DFT results

According to transition-state theory on HSE06-D3(BJ)//r2SCAN+rVV10, the etch step (*Si)Si(OH)3 + H2O(g) + H2O(g) → *SiH + H2O(g) + Si(OH)4(g) (H2O breaking the last Si-Si back bond, with a second H2O as the proton's relay; once the site has reacted with 2 H2O) on Si(111), with one H on each top Si atom (1.15 nm² cell) (remark: r2SCAN+rVV10 missed its lab check on barriers) has a log10 of the rate constant of crossing the barrier in s⁻¹ (from an intermediate, 25 °C) of -11.3, a log10 of the rate constant of crossing the barrier in s⁻¹ (from an intermediate, 250 °C) of -1.8 and a log10 of the rate constant of crossing the barrier in s⁻¹ (from an intermediate, 600 °C) of 3.2.
At the transition-state theory on rev-vdW-DF2//r2SCAN+rVV10 level, the reaction O-GaEt2* → O-GaHEt* + CH2=CH2 (β-hydride elimination; following O-H* + GaEt3 → O-GaEt2* + C2H6; the grafted Ga is bonded to one O and one OH of the surface) on hydroxylated α-cristobalite SiO2(101) with 4.9 single silanols per nm² (1.63 nm² cell) (remark: not checked against measurements) shows a log10 of the rate coefficient for crossing the barrier, in s⁻¹, at 100 °C of -11.3, a log10 of the rate coefficient for crossing the barrier, in s⁻¹, at 200 °C of -6.1, a log10 of the rate coefficient for crossing the barrier, in s⁻¹, at 300 °C of -2.7 and a log10 of the rate coefficient for crossing the barrier, in s⁻¹, at 400 °C of -0.3.
At the transition-state theory on r2SCAN+rVV10 level, the reaction SiHCl(g) + H* → SiH2Cl* (insertion in a surface bond) at a surface Ge atom next to Ge on H-covered Si(001)-2×1 (2.36 nm² cell) (remark: not checked against measurements; a lower path may exist) shows a log10[k(400 °C)/s⁻¹], starting from the adsorbed state of 12.1.